First-principles data

MgNi2Al in P4/mmm, +2.25% uniaxial strain along [110] by AM05 → volume 12.8 Å³ per atom